Task: estimate the DFT-r2SCAN result for the point defect Sᵢ in β-Si₃N₄ (in the lowest-energy configuration along its migration path) (remark: a rival form or path lies close; not checked against measurements).
Answer: relaxation volume (charge -2, Fermi level at the valence band top) 3.4 Å³ and relaxation volume (charge -2, Fermi level at the conduction band bottom) -1.2 Å³

Q: What does DFT-PBEsol give for wurtzite AlN with 12.5% Zn and 12.5% Zr on the cation sublattice (zero stress, one Al₃₆Zn₆Zr₆N₄₈ special quasirandom structure (SQS), single-domain) (remark: not checked against measurements)?
A: The elastic constant C11 is 317 GPa, the elastic constant C12 is 143 GPa, the elastic constant C13 is 120 GPa, the elastic constant C33 is 251 GPa and the elastic constant C44 is 92 GPa.

Task: estimate the ωB97M-V/SMD//B3LYP-D4 with no outer waters result for the aqueous-phase complex formation equilibrium [Au(H₂O)₄]³⁺ + CH₂N₅⁻ ⇄ [Au(CH₃N₅)(OH)(H₂O)₂]²⁺ + H₂O (ligand, in any protonation state: 5-aminotetrazolate) (remark: this method missed its lab check; the method's mean absolute error on like measurements is 8.1 log units).
Answer: log10 of the binding constant at 25 °C 38.3 and standard Gibbs energy of reaction at 25 °C -218.8 kJ/mol

Task: estimate the DFT-r2SCAN result for the point defect N_Si in Si (charge +1, Td symmetry, atom: the defect's N, with 4 Si as neighbours).
Answer: on-site force constant (stiffest axis, with all other atoms held) 9.15 eV/Å², on-site force constant (middle axis, with all other atoms held) 9.13 eV/Å² and on-site force constant (softest axis, with all other atoms held) 8.80 eV/Å²

Task: estimate the LAK on r2SCAN geometries result for an In atom (bonded to 5 O; 2.56 Å from the defect) at interstitial H (charge -1; as H on metal; nearest metals In at 1.9 Å, In at 2.2 Å, In at 2.5 Å, In at 2.6 Å and Zn at 3.2 Å) in amorphous In-Ga-Zn-O (In:Ga:Zn = 4:1:1) (remark: such values missed their lab check, which had only other elements; a learned potential made the glass; usually not the lowest form at this charge; includes a lasting rearrangement of the glass; the sign means little, as η is near 1).
Answer: quadrupole coupling C_Q of ¹¹⁵In -262 MHz

Task: estimate the rev-vdW-DF2 result for Br on Se's site in free-standing monolayer GaSe.
Answer: most stable charge with Fermi level in mid gap 1 e

Task: estimate the DFT-r2SCAN result for the C_O-V_O associate in monoclinic ZrO₂ (O site (4 × Zr, 2.15–2.27 Å), q = -2).
Answer: Bader charge of Zr (one atom 1.7 Å from the defect's centre) 2.29 e, Bader charge of Zr (one atom 1.8 Å from the defect's centre) 2.32 e, Bader charge of O (one atom 2.8 Å from the defect's centre) -1.33 e, Bader charge of Zr (one atom 2.9 Å from the defect's centre, the lower in value of 2 sorts there) 2.03 e, Bader charge of Zr (one atom 2.9 Å from the defect's centre, the higher in value of 2 sorts there) 2.49 e and Bader charge of O (one atom 2.9 Å from the defect's centre, the lower in value of 2 sorts there) -1.38 e

Task: estimate the RPBE at r2SCAN's lattice result for interstitial H next to interstitial H in wurtzite GaN [P63mc] (charge 0, C3v symmetry, local vibrational mode: the highest of 3, mainly a stretch of H-H).
Answer: harmonic wavenumber 4323 cm-1

Task: estimate the r2SCAN-D4//ωB97X-D3(BJ) result for the gas-phase dissociative ionization e⁻ + BMeCl2 → BCl2⁺ + CH3 + 2 e⁻ (remark: not checked against measurements).
Answer: thermochemical threshold energy at 0 K 11.65 eV

Task: estimate the PBEsol ΔSCF on r2SCAN+rVV10 geometries result for a W atom (in Cl3W; bonded to 3 Cl, and to 3 Ru of the surface) of reacted WCl5 (split into Cl3W (on Ru) and 2 × Cl (on Ru)) on bare Ru(0001) (coverage 0.99 per nm²) (remark: not checked against measurements; other products may be lower; less sure for a transition metal in a compound).
Answer: core-level W 4f7/2 binding-energy shift (relative to W bonded to 6 F in gaseous WF6, after adding the adsorbate-free surface's work function) -8.01 eV

Task: estimate the DFT-r2SCAN result for fcc Ag symmetric tilt Σ5 (210)/[001] GB with Ni solute (on an Ag site at a distance of 3.2 Å from the grain boundary plane, 1 solute atom per 0.75 nm² of boundary) (remark: this method missed its lab check).
Answer: segregation energy from a substitutional site in bulk Ag (negative if bound) -0.03 eV

Task: estimate the r2SCAN+rVV10 result for polar o-ZrO₂ with 6.25% of the cations replaced by Ge (film orientation (111), biaxial strain +1%, alloy model: one Zr₃₀Ge₂O₆₄ SQS, domain state: single, tensor axes: 1 = long axis, 3 = P direction from the fluorite reference) (remark: not checked against measurements).
Answer: piezoelectric constant d33,f of a clamped film (along its normal) -1.85 pm/V